Computed values

Q: What does r²SCAN give for La$_4$AlN$_3$ [I4mm]?
A: The bulk modulus B$_0$ is 91 GPa.

Q: What does r²SCAN give for Cs3ReO5 [Cmcm]?
A: The bulk modulus B$_0$ is 32 GPa.

Task: estimate the r²SCAN result for Pt$_3$Ga$_2$Si$_4$ [Imm2].
Answer: bulk modulus B$_0$ 160 GPa

Q: What does r²SCAN give for BaMn$_3$Co$_8$Sn$_3$As$_2$ [P4/mmm]?
A: The bulk modulus B$_0$ is 105 GPa.

Task: estimate the r2SCAN+rVV10 result for TlInSe$_2$ [P6$_3$/mmc].
Answer: bulk modulus B$_0$ 49 GPa

Q: What does r2SCAN+rVV10 give for Nb$_5$V$_7$O$_{30}$ [P2]?
A: The bulk modulus B$_0$ is 50 GPa.

Q: What does r²SCAN give for Pd3Bi4 [C2/m]?
A: The bulk modulus B$_0$ is 85 GPa.

Q: What does r²SCAN give for ScHfRe$_3$Al [P$\bar{3}$m1]?
A: The bulk modulus B$_0$ is 212 GPa.